{"compound": "PtNi3Sr2Sb4", "space_group": "#115", "method": "r2SCAN meta-GGA", "450 nm reflectance [%]": 35, "550 nm reflectance [%]": 40, "633 nm reflectance [%]": 48, "650 nm reflectance [%]": 50}
{"compound": "ordered Cs0.5K0.5CuI2", "space_group": "#23", "method": "r2SCAN+rVV10", "main component Vzz of the EFG tensor at Cs [×10²¹ V/m²]": 3.75, "ηQ(Cs)": 0.76, "magnitude of CQ(Cs) [MHz]": 0.311, "max. NQR freq. (Cs) [MHz]": 0.063, "main component Vzz of the EFG tensor at K [×10²¹ V/m²]": -1.15, "ηQ(K)": 0.47}
{"compound": "PuK2RbBr6", "space_group": "#14", "method": "r2SCAN+U", "magnitude of the Pu spin magnetic moment with spin-orbit coupling [μ_B]": 4.64, "net spin moment μS from a spin-orbit calculation [μB per formula unit]": 4.86}
{"compound": "Mn2Fe3Zn", "space_group": "P4/mmm", "method": "r2SCAN meta-GGA", "imaginary part of the dielectric constant due to interband transitions at 0.5 eV": 90, "imaginary part of the dielectric constant due to interband transitions at 0.75 eV": 54, "imaginary part of the dielectric constant due to interband transitions at 1 eV": 53, "imaginary part of the dielectric constant due to interband transitions at 1.25 eV": 41, "imaginary part of the dielectric constant due to interband transitions at 1.5 eV": 32, "imaginary part of the dielectric constant due to interband transitions at 2 eV": 23}
{"compound": "CuTl3F6", "space_group": "#166", "method": "r2SCAN meta-GGA", "hole effective mass in the ab plane [m0]": 0.88, "effective hole mass along the crystallographic c axis [m0]": 0.45}
{"compound": "VAg2F8", "space_group": "#12", "method": "r2SCAN+rVV10", "average volume of silver atoms by Bader partitioning [Å3]": 16.2, "average volume of vanadium atoms by Bader partitioning [Å3]": 5.7, "average volume of fluorine atoms by Bader partitioning [Å3]": 13.4}
{"compound": "PdCs2PoO6", "space_group": "#164", "method": "r2SCAN with spin–orbit coupling", "valence-band spin splitting Δv [meV]": 0.00, "linear-in-k valence-band spin-splitting parameter [eV Å]": 0.00, "SOC-induced conduction-band spin splitting [meV]": 0.00, "spin-splitting strength α in the conduction band [eV Å]": 0.00}
{"compound": "Sc2Pt4AlSn", "space_group": "Amm2", "method": "r2SCAN meta-GGA", "average QTAIM charge of Sc [e]": 1.70, "average QTAIM charge of Pt [e]": -1.48, "average QTAIM charge of Al [e]": 1.91, "average QTAIM charge of Sn [e]": 0.59}
{"compound": "C3H5KN2O5", "space_group": "Pnnm", "method": "r2SCAN+rVV10", "number of electrons in occupied 2p states per N atom": 4.0, "occupied N 2p band center relative to the valence band maximum [eV]": -5.29, "number of electrons in occupied 1s states per H atom": 0.4, "occupied H 1s band center relative to the valence band maximum [eV]": -7.30}
{"compound": "PaSc2Tl2Se6", "space_group": "#12", "method": "r2SCAN+rVV10", "dNN(Sc–Se) [angstrom]": 2.73, "dNN(Pa–Se) [angstrom]": 2.84, "dNN(Tl–Se) [angstrom]": 3.25}
{"compound": "ZnSc3O", "space_group": "#12", "method": "r2SCAN meta-GGA", "bare Drude plasma energy [eV]": 2.23, "minimum principal-axis bare plasma energy ħω_p,min [eV]": 1.40, "lowest plasmon energy [eV]": 13.33, "localised surface plasmon Q factor (−ε1/ε2) for 633 nm light": 0.14, "solar absorptance αs (opaque) [%]": 45, "light transmittance τv of a 10 nm layer [%]": 35}
{"compound": "YMn9Fe3", "space_group": "C2/m", "method": "r2SCAN meta-GGA", "unscreened plasma frequency [eV]": 2.28, "Fermi velocity vF (rms) [×10⁵ m/s]": 2.18, "ρλ [×10⁻¹⁶ Ω m²]": 22.7, "minimum unscreened plasma frequency [eV]": 1.93, "maximum plasma energy ħω_p [eV]": 2.79, "figure of merit ρλ along the optimal transport axis [×10⁻¹⁶ Ω m²]": 16.0}